Relaxed structures from a DFT study of N on O's site near the interface of Al2O3 on Al0.25Ga0.75N(0001)

They can include metastable forms and reference structures, such as a clean host or a free molecule. Learned potentials proposed many of the starting structures, and made any amorphous part.

A periodic cell (Al142Ga112H8N151O157, charge +3), relaxed in HSE06:
570
Lattice="11.037 11.47 0 -11.92 11.47 0 -0.3357 -0.4538 23.5157" pbc="T T T"
N 5.151 14.642 0.044
N -6.334 14.661 0.036
N 0.384 21.556 0.044
N 2.545 3.991 0.121
N -0.504 4.778 0.148
N -3.606 5.483 0.089
N -4.524 8.62 0.085
N 0.822 10.059 0.135
N 3.061 12.37 0.138
N 2.111 15.453 0.091
N -0.952 16.254 0.103
N -4.066 16.97 0.062
N 0.377 1.673 0.207
N 4.719 6.297 0.215
N 6.928 8.603 0.187
N -7.502 9.322 0.215
N -0.079 13.146 0.228
N -3.198 13.883 0.188
N 8.314 13.858 0.188
N 4.289 17.774 0.169
N 1.749 7.07 0.314
N 3.954 9.327 0.329
N -2.365 10.912 0.286
N 9.129 10.91 0.327
N -5.366 11.639 0.287
N 1.31 18.547 0.259
N -1.862 19.309 0.307
N -1.423 7.81 0.361
N 6.108 11.637 0.359
Ga -4.915 6.792 0.74
Ga -8.886 10.619 0.737
Al -6.731 12.932 0.718
Ga -9.714 13.635 0.721
Ga -4.576 15.206 0.711
Ga 6.945 15.184 0.722
Ga -0.971 2.989 0.79
Ga 1.244 5.232 0.84
Al -5.787 9.836 0.821
Ga -0.539 11.328 0.826
Al 4.775 12.939 0.812
Ga 1.722 13.68 0.789
Ga -1.446 14.485 0.778
Ga -7.592 15.933 0.778
Ga 3.894 15.956 0.761
Ga 0.795 16.728 0.791
Ga -2.334 17.471 0.801
Ga -5.369 18.237 0.788
Al 3.06 19.05 0.826
Ga -0.07 19.821 0.84
Ga -0.942 22.8 0.805
Ga -1.887 5.974 0.853
Al 3.496 7.553 0.898
Ga 0.354 8.308 0.923
Ga -2.805 9.086 0.883
Ga 8.687 9.084 0.899
Al 5.691 9.836 0.909
Ga 2.568 10.603 0.853
Al -3.629 12.184 0.873
Al 7.87 12.178 0.91
N -0.954 2.966 2.732
N 4.315 4.491 2.732
N -4.947 6.808 2.702
N 6.523 6.801 2.738
N -5.807 9.888 2.713
N -8.917 10.667 2.698
N -3.674 12.148 2.748
N -6.742 12.865 2.66
N 4.739 12.871 2.715
N -9.759 13.636 2.696
N 1.711 13.646 2.73
N -1.405 14.442 2.716
N -4.526 15.202 2.694
N 6.96 15.194 2.701
N 3.881 15.965 2.712
N 0.805 16.772 2.74
N 2.964 19.032 2.711
N -0.963 22.838 2.746
N 1.244 5.296 2.783
N -1.861 6.003 2.792
N 3.398 7.556 2.769
N 0.394 8.296 2.839
N -2.751 9.087 2.8
N 8.729 9.087 2.812
N 5.665 9.892 2.78
N 2.553 10.668 2.775
N -0.533 11.367 2.757
N 7.81 12.15 2.78
N -2.304 17.484 2.752
N -0.042 19.777 2.777
Ga -7.6 9.368 3.328
Al -5.416 11.649 3.323
Al -8.47 12.397 3.328
Ga -6.284 14.662 3.324
Ga 5.202 14.679 3.345
Ga 4.321 17.766 3.337
Ga 0.377 1.69 3.365
Ga 2.554 3.966 3.36
Ga -0.523 4.74 3.413
Ga -3.65 5.51 3.364
Ga 4.759 6.276 3.372
Al 1.685 7.032 3.414
Ga -1.421 7.801 3.405
Ga -4.524 8.582 3.397
Ga 6.964 8.574 3.42
Ga 3.877 9.357 3.385
Ga 0.799 10.111 3.429
Ga -2.323 10.883 3.398
Ga 9.177 10.884 3.4
Al 6.075 11.652 3.37
Al 3.004 12.408 3.37
Ga -0.086 13.167 3.37
Ga -3.192 13.944 3.351
Ga 8.302 13.943 3.375
Ga 2.114 15.461 3.354
Ga -0.967 16.223 3.377
Ga -4.084 16.976 3.359
Al 1.248 18.519 3.359
Ga -1.844 19.276 3.376
Ga 0.379 21.585 3.386
N -5.403 11.646 5.225
N -8.517 12.368 5.246
N 0.312 1.723 5.321
N -2.699 2.481 5.328
N 2.539 3.975 5.309
N -3.674 5.549 5.316
N -6.682 6.32 5.295
N 4.791 6.312 5.323
N 1.66 7.03 5.303
N -1.452 7.838 5.349
N -4.493 8.562 5.346
N -7.638 9.389 5.28
N 3.838 9.383 5.323
N -10.653 10.13 5.33
N -2.313 10.835 5.345
N 9.174 10.84 5.348
N 6.08 11.651 5.26
N 2.962 12.371 5.272
N -0.135 13.191 5.316
N -3.145 13.945 5.305
N -6.282 14.684 5.278
N 5.203 14.693 5.291
N 2.104 15.454 5.296
N -0.995 16.18 5.33
N -4.112 17.016 5.308
N 1.224 18.509 5.257
N -1.886 19.311 5.323
N -0.556 4.708 5.365
N 6.988 8.562 5.364
N 0.818 10.123 5.363
Ga -4.063 3.742 5.931
Ga 4.314 4.503 5.901
Ga -1.883 6.027 5.939
Al -4.952 6.811 5.913
Al 6.527 6.805 5.913
Ga -8.05 7.586 5.9
Ga 3.424 7.576 5.935
Al -2.754 9.084 5.938
Al 8.736 9.087 5.929
Ga -5.849 9.869 5.904
Ga 5.633 9.868 5.925
Al -8.928 10.633 5.91
Al 2.548 10.632 5.933
Ga -3.644 12.15 5.915
Ga 7.848 12.152 5.933
Ga -6.747 12.897 5.891
Ga 4.735 12.906 5.908
Ga 1.65 13.669 5.941
Al -1.426 14.432 5.935
Ga -4.512 15.205 5.91
Ga 3.878 15.989 5.891
Ga 0.776 16.732 5.935
Ga -2.319 17.501 5.91
Ga -0.095 19.802 5.92
Ga -0.088 -0.081 5.961
Ga 2.096 2.19 5.951
Al -0.976 2.958 5.961
Ga 1.218 5.248 5.973
Ga 0.339 8.32 5.955
Ga -0.541 11.388 5.964
N 4.254 4.498 7.841
N -4.954 6.814 7.803
N 6.521 6.808 7.798
N -2.741 9.097 7.834
N 8.746 9.107 7.823
N -8.919 10.611 7.811
N 2.561 10.61 7.826
N -6.767 12.918 7.842
N -1.437 14.382 7.843
N 3.823 15.978 7.829
N -2.313 17.49 7.848
N -0.065 -0.044 7.919
N 2.051 2.232 7.932
N -0.99 2.912 7.874
N -4.046 3.715 7.884
N 1.235 5.226 7.95
N -1.876 6.019 7.883
N -8.053 7.626 7.857
N 3.417 7.62 7.886
N 0.335 8.31 7.903
N -5.9 9.877 7.852
N 5.578 9.878 7.869
N -0.51 11.42 7.916
N -3.648 12.176 7.872
N 7.837 12.184 7.888
N 4.714 12.926 7.854
N 1.608 13.706 7.912
N -4.496 15.175 7.862
N 0.797 16.704 7.905
N -0.104 19.796 7.867
Ga -6.727 6.308 8.413
Ga 4.748 6.298 8.418
Ga -4.532 8.623 8.448
Ga 6.957 8.617 8.428
Al -3.188 13.921 8.441
Ga -6.305 14.708 8.432
Ga 5.179 14.716 8.434
Al 0.321 1.695 8.543
Al -2.741 2.456 8.467
Al 2.558 3.975 8.494
Ga -0.59 4.725 8.522
Ga -3.651 5.537 8.488
Ga 1.665 7.048 8.528
Ga -1.437 7.799 8.52
Al -7.63 9.385 8.451
Al 3.847 9.378 8.467
Ga -10.677 10.101 8.52
Ga 0.803 10.095 8.52
Ga -2.3 10.887 8.485
Ga 9.186 10.893 8.495
Ga -5.431 11.662 8.489
Ga 6.053 11.668 8.493
Ga -8.528 12.392 8.496
Ga 2.947 12.398 8.49
Al -0.125 13.168 8.512
Al 2.119 15.453 8.453
Ga -1.026 16.197 8.477
Ga -4.087 16.996 8.454
Ga 1.222 18.531 8.475
Ga -1.871 19.27 8.489
N -6.724 6.288 10.342
N 4.753 6.281 10.338
N -7.642 9.42 10.349
N -3.168 13.941 10.326
N -2.726 2.478 10.355
N 2.624 3.991 10.417
N -4.562 8.705 10.393
N 6.93 8.695 10.361
N 3.839 9.414 10.364
N -2.279 10.882 10.43
N 9.197 10.896 10.444
N -5.476 11.673 10.45
N -6.337 14.747 10.371
N 5.15 14.753 10.372
N 2.188 15.469 10.361
N -1.064 16.179 10.446
N -4.121 17.011 10.402
N 1.222 18.509 10.447
N -1.876 19.239 10.436
N 0.289 1.696 10.501
N -0.642 4.712 10.499
N -3.693 5.56 10.451
N 1.669 7.02 10.518
N -1.439 7.774 10.479
N 0.846 10.047 10.481
N -10.645 10.056 10.488
N 6.004 11.681 10.453
N -8.555 12.362 10.468
N 2.914 12.373 10.459
N -0.157 13.164 10.459
Ga -4.092 3.728 10.92
Ga 1.195 5.192 10.929
Ga 6.493 6.866 10.941
Ga -8.023 7.606 10.918
Ga -4.534 15.194 10.895
Ga 0.766 16.685 10.853
Ga 2.084 2.22 11.037
Al -1.047 2.939 11.042
Al 4.366 4.567 10.988
Ga -5.002 6.889 10.991
Ga 3.48 7.598 10.972
Ga -2.754 9.12 11.008
Ga 8.733 9.115 10.982
Al -5.913 9.919 10.991
Al 5.589 9.906 10.95
Ga -3.656 12.158 11.034
Ga -6.799 12.985 11.012
Ga 4.671 12.992 10.999
Ga 1.626 13.715 11
Al -1.486 14.415 10.995
Al 3.914 16.032 10.96
Ga 0.325 8.269 11.142
Al -8.941 10.605 11.094
Al 2.543 10.614 11.083
Ga -0.51 11.303 11.108
Ga 7.819 12.161 11.057
Ga -0.123 19.74 11.113
Ga -1.973 6.035 11.206
Ga -11.996 11.296 11.166
Ga -2.397 17.489 11.15
H -3.636 12.14 12.568
H 7.82 12.19 12.6
O 6.583 7.328 12.714
O -7.714 7.476 12.738
O -6.215 9.905 12.736
O 5.352 9.89 12.692
O -4.601 14.874 12.735
O 4.201 16.198 12.749
O 0.676 16.497 12.692
O 1.009 4.943 12.774
O -4.946 7.409 12.778
O 3.853 7.478 12.779
O -7.157 13.483 12.841
O 4.292 13.508 12.823
O -1.538 14.486 12.819
O 6.882 14.884 12.768
O -7.22 16.233 12.76
O -2.877 20.444 12.808
O -1.092 2.955 12.883
O -2.455 8.985 12.855
O -0.226 10.723 12.906
O -8.918 10.792 12.892
O 2.595 10.826 12.89
O 1.424 13.942 12.915
O 1.91 2.377 12.985
O -2.923 17.599 12.994
O -0.24 19.379 13.023
O -0.71 22.222 12.981
O -2.538 6.184 13.071
O 0.175 7.892 13.075
Al -3.779 19.123 13.533
Al 0.541 3.407 13.624
Al -3.396 7.714 13.622
Al -6.234 14.872 13.614
Al 5.238 14.85 13.624
Al 0.054 15.03 13.582
Al -6.305 8.295 13.653
Al 5.319 8.278 13.662
Al -3.171 14.372 13.706
Al 3.391 17.475 13.714
Al -2.736 2.885 13.77
Al 3.961 6.042 13.805
Al 0.769 6.365 13.799
Al -0.899 9.303 13.846
Al 4.19 10.725 13.756
Al 0.328 17.872 13.755
Al -7.365 10.757 13.859
Al 2.859 13.682 13.907
Al -1.365 20.684 13.908
Al -8.552 13.594 13.975
Al 1.129 11.214 14.124
Al -10.345 11.15 14.157
O -3.274 12.782 14.518
O 2.36 6.14 14.649
O 8.271 12.775 14.629
O -0.846 16.91 14.617
O 6.951 8.558 14.737
O 5.094 11.882 14.747
O 1.876 17.631 14.652
O -0.454 5.617 14.781
Al -2.235 5.763 14.836
O -6.535 6.713 14.829
O 4.241 9.315 14.804
O -6.368 11.86 14.822
O -0.107 12.34 14.834
O -7.777 14.974 14.848
Al -2.62 17.204 14.79
O 5.068 6.789 14.928
O -7.291 9.294 14.877
O 3.712 14.943 14.89
O 0.471 0.847 15.026
O -4.566 8.496 14.951
O -8.784 12.111 14.98
O 2.603 12.278 14.961
O -2.899 15.443 15.036
O -2.384 19.106 14.995
O -2.484 4.012 15.074
O 0.751 9.716 15.097
O -1.99 10.194 15.08
O 9.49 10.21 15.092
Al -1.826 11.933 15.141
O -5.244 14.408 15.083
O 6.254 14.355 15.083
O 0.299 21.135 15.111
O -2.188 7.625 15.178
Al 9.759 11.924 15.22
O 0.363 14.863 15.311
O 0.741 3.398 15.375
Al 6.619 12.514 15.385
Al -4.876 12.586 15.393
O -4.421 17.333 15.527
O -4.048 5.834 15.698
Al 8.036 9.512 15.8
Al -5.243 7.082 15.896
Al -3.437 9.551 15.899
Al 6.489 7.255 15.994
Al -4.01 4.085 16.225
Al 4.066 12.337 16.217
Al -4.411 15.62 16.178
O -4.141 11.087 16.339
Al 0.052 13.389 16.347
Al -0.587 16.212 16.3
Al -0.167 4.761 16.359
Al 2.341 6.258 16.426
O 7.268 10.98 16.353
Al -7.381 12.21 16.364
Al 1.866 17.803 16.422
Al 3.959 9.026 16.46
Al 0.553 1.941 16.553
Al -7.472 9.016 16.58
Al -7.526 15.298 16.587
Al 3.864 15.303 16.628
O 2.498 8.036 16.677
Al 0.958 8.977 16.657
O -1.662 12.77 16.652
O 2.048 19.549 16.728
O -1.135 1.235 16.771
O -2.198 17.162 16.813
Al 0.535 20.585 16.75
Al -2.304 18.94 16.924
O -1.804 5.714 16.984
Al -1.961 7.475 16.991
O 3.582 10.745 17.047
O 5.692 12.733 16.992
O -5.757 12.819 17.027
O 0.285 17.552 16.957
O -3.966 19.651 16.993
O 0.782 6.029 17.051
O -8.091 13.715 17.137
O -6.196 7.859 17.198
O 5.266 8.038 17.202
O -5.965 15.89 17.241
O 3.313 5.082 17.293
O -0.633 8.636 17.268
O -7.459 10.646 17.311
O 3.399 13.719 17.291
O 5.458 15.817 17.272
O 2.815 16.586 17.297
O -1.117 20.233 17.288
O -3.306 8.664 17.479
O 1.004 12.497 17.506
O -0.599 14.834 17.505
O -0.238 3.391 17.556
O -3.003 3.611 17.676
O -3.401 15.159 17.654
Al -1.847 2.319 17.94
Al 2.091 11.31 17.936
Al 6.755 11.725 17.875
Al -4.728 11.765 17.876
Al -2.269 13.844 17.873
O -10.4 12.81 18.01
O 1.441 9.731 18.276
O -9.901 9.798 18.328
Al -2.396 5.089 18.602
O 8.064 12.515 18.634
O -3.432 12.596 18.641
Al -2.827 16.699 18.55
Al -8.623 13.703 18.824
Al 5.048 7.623 18.911
Al -1.139 8.9 18.943
O -5.365 10.529 18.949
O -2.186 18.562 18.861
O -1.706 7.182 19.018
Al -6.39 7.542 18.952
O 5.941 10.661 19.049
Al -1.582 20.682 18.969
Al -10.347 11.375 19.089
Al 3.122 13.755 19.077
Al -6.02 16.045 19.054
Al 5.509 16.015 19.076
O 2.112 3.591 19.213
Al 2.958 5.204 19.245
O -7.692 8.723 19.218
O 8.735 10 19.186
Al -7.244 10.547 19.215
O 1.75 14.962 19.221
Al 2.483 16.685 19.223
O -1.03 22.39 19.196
Al 0.294 3.322 19.335
O 4.649 5.965 19.288
O 3.751 8.851 19.284
Al -4.005 9.352 19.263
O -2.236 10.221 19.32
O 3.1 11.905 19.328
Al -0.118 14.814 19.292
O 4.229 17.336 19.308
O 1.741 6.6 19.424
O -8.44 11.976 19.448
O -1.267 13.446 19.376
O 1.276 18.02 19.369
O -0.93 2.043 19.484
O -0.82 4.821 19.517
Al 1.966 8.403 19.533
O -7.135 14.705 19.527
O -1.244 16.273 19.457
Al 1.535 19.839 19.496
O -3.901 5.066 19.604
Al 4.272 10.564 19.58
Al 9.433 11.833 19.572
O -4.373 16.587 19.573
Al -0.113 6.496 19.732
O -4.87 7.886 19.671
Al 7.185 9.543 19.684
Al -2.167 11.99 19.667
O 4.554 14.619 19.655
Al -0.605 18.022 19.657
O 6.466 8.007 19.799
O -0.288 19.876 19.937
O 0.187 8.469 20.016
O 0.357 11.818 20.501
O -10.275 11.111 20.993
O 2.646 16.464 21.148
O 0.563 3.496 21.221
O 3.062 5.029 21.178
O -4.022 9.566 21.165
O -7.4 10.522 21.156
N 1.024 11.126 21.233
O -5.212 13.479 21.223
O 0.115 14.975 21.181
O -9.381 8.598 21.31
O 8.887 11.972 21.297
O 6.326 13.387 21.295
O 2.976 13.611 21.316
O 2.095 8.698 21.356
O 4.021 10.584 21.363
O -2.622 12.042 21.363
O -8.496 13.667 21.404
Al -6.693 14.345 21.425
O -6.121 16.173 21.413
O -1.104 17.731 21.423
O -2.508 3.737 21.503
O -0.592 6.263 21.493
O -6.601 7.56 21.495
O 7.254 9.666 21.458
Al -8.681 11.832 21.517
Al 4.92 14.342 21.538
O -2.977 15.227 21.468
O 5.405 16.153 21.471
Al -4.321 16.523 21.51
Al -3.843 5.019 21.576
O -3.422 6.791 21.594
O 4.813 7.578 21.613
Al -4.78 8.005 21.598
O -3.898 18.321 21.594
O -1.875 20.654 21.601
Al 0.073 20.985 21.614
O -1.411 9.111 21.713
Al 1.802 15.013 21.727
Al -1.317 15.921 21.705
Al 2.257 3.54 21.755
Al -0.85 4.425 21.765
Al 6.634 7.993 21.766
Al 0.42 9.287 21.769
Al 2.83 11.895 21.81
Al -3.624 13.539 21.838
Al 7.951 13.472 21.815
Al 4.058 17.289 21.82
Al 4.471 5.814 21.869
Al -7.756 8.918 21.869
Al 3.69 8.901 22.022
Al -2.709 10.354 21.976
Al 8.768 10.371 22.028
Al -2.273 18.918 21.995
Al -1.839 7.384 22.058
H 0.027 1.208 22.703
H -0.459 12.727 22.729
H 1.372 6.604 22.812
H -5.691 11.187 22.778
H 0.939 18.121 22.757
H 5.817 11.182 22.853
N -8.735 11.895 23.506
